## NiSbS (P213)
DFT-r2SCAN results
absorption cross section per unit volume of a small sphere in water from 400 to 700 nm: 11 μm²/μm³
absorption cross section per unit volume of a small sphere in water from 700 to 1350 nm: 5.2 μm²/μm³

## WFeCo2 (Fm-3m)
DFT-r2SCAN results
absorption cross section per unit volume of a small sphere in water from 400 to 700 nm: 8.1 μm²/μm³
absorption cross section per unit volume of a small sphere in water from 700 to 1350 nm: 4.1 μm²/μm³

## orthorhombic lutetium cobalt boride Lu2CoB6 (Pbam)
DFT-r2SCAN results
absorption cross section per unit volume of a small sphere in water from 400 to 700 nm: 14 μm²/μm³
absorption cross section per unit volume of a small sphere in water from 700 to 1350 nm: 5.8 μm²/μm³

## orthorhombic silver platinum gold oxide AgPtAuO4 (Imma)
DFT-r2SCAN results
absorption cross section per unit volume of a small sphere in water from 400 to 700 nm: 9.8 μm²/μm³
absorption cross section per unit volume of a small sphere in water from 700 to 1350 nm: 4.3 μm²/μm³

## orthorhombic zirconium iridium nitride Zr3IrN (Cmcm)
DFT-r2SCAN results
absorption cross section per unit volume of a small sphere in water from 400 to 700 nm: 17 μm²/μm³
absorption cross section per unit volume of a small sphere in water from 700 to 1350 nm: 4.7 μm²/μm³

## trigonal hafnium tantalum tin carbide HfTaSnC (P-3m1)
DFT-r2SCAN results
absorption cross section per unit volume of a small sphere in water from 400 to 700 nm: 15 μm²/μm³
absorption cross section per unit volume of a small sphere in water from 700 to 1350 nm: 5.5 μm²/μm³

## orthorhombic zirconium vanadium phosphide ZrVP (Pnma)
DFT-r2SCAN results
absorption cross section per unit volume of a small sphere in water from 400 to 700 nm: 13 μm²/μm³
absorption cross section per unit volume of a small sphere in water from 700 to 1350 nm: 4.9 μm²/μm³

## La3Cu4Zn2 (C2/m)
DFT-r2SCAN results
absorption cross section per unit volume of a small sphere in water from 400 to 700 nm: 30 μm²/μm³
absorption cross section per unit volume of a small sphere in water from 700 to 1350 nm: 2.9 μm²/μm³

## tetragonal ZrTi2Rh3 intermetallic (P4/mmm)
DFT-r2SCAN results
absorption cross section per unit volume of a small sphere in water from 400 to 700 nm: 12 μm²/μm³
absorption cross section per unit volume of a small sphere in water from 700 to 1350 nm: 4.5 μm²/μm³

## hexagonal Ni2PTe2 (P63/mmc)
r2SCAN+rVV10 results
absorption cross section per unit volume of a small sphere in water from 400 to 700 nm: 18 μm²/μm³
absorption cross section per unit volume of a small sphere in water from 700 to 1350 nm: 5.4 μm²/μm³

## tetragonal Mg4PdPt15 intermetallic (P4/mmm)
DFT-r2SCAN results
absorption cross section per unit volume of a small sphere in water from 400 to 700 nm: 14 μm²/μm³
absorption cross section per unit volume of a small sphere in water from 700 to 1350 nm: 3.0 μm²/μm³

## SrAg3S3 (R-3)
DFT-r2SCAN results
absorption cross section per unit volume of a small sphere in water from 400 to 700 nm: 1.6 μm²/μm³
absorption cross section per unit volume of a small sphere in water from 700 to 1350 nm: 18 μm²/μm³